Calculations on CrZr$_6$I$_{12}$ (R-3, no. 148) (temperature: 900, bands: hse06, carriers: holes, doping: 19) with strained cells' stresses (r2SCAN) yield a P-wave modulus M as provided to AMSET of 28 GPa.

Calculations on Au$_3$AsS$_3$ (R3c, no. 161) (temperature: 600, carriers: electrons, doping: 19) with strained cells' stresses (r2SCAN+rVV10) yield a P-wave modulus M as provided to AMSET of 58 GPa.

Calculations on CaSn$_2$N$_2$ (R-3m, no. 166) (temperature: 600, bands: hse06, carriers: holes, doping: 19) with strained cells' stresses (r2SCAN) yield a P-wave modulus M as provided to AMSET of 63 GPa.

With strained cells' stresses (r2SCAN+rVV10), we obtain for LaY$_3$Rh$_3$PtSbTe$_3$ (R3m, no. 160) a P-wave modulus M as provided to AMSET of 164 GPa.

Calculations on Ge$_3$TeSe$_2$ (P3m1, no. 156) (temperature: 600, bands: hse06, carriers: electrons, doping: 19) with strained cells' stresses (r2SCAN+rVV10) yield a P-wave modulus M as provided to AMSET of 76 GPa.

Calculations on Sn$_4$AsP$_3$ (R-3, no. 148) (temperature: 600, bands: hse06, carriers: holes, doping: 19) with strained cells' stresses (r2SCAN+rVV10) yield a P-wave modulus M as provided to AMSET of 40 GPa.

Calculations on RbTlIn$_2$Se$_4$ (I422, no. 97) (temperature: 600, bands: hse06, carriers: electrons, doping: 19) with strained cells' stresses (r2SCAN+rVV10) yield a P-wave modulus M as provided to AMSET of 51 GPa.

With strained cells' stresses (r2SCAN+rVV10), we obtain for Sn6As7P (C2) (temperature: 900, bands: hse06, carriers: holes, doping: 19) a P-wave modulus M as provided to AMSET of 81 GPa.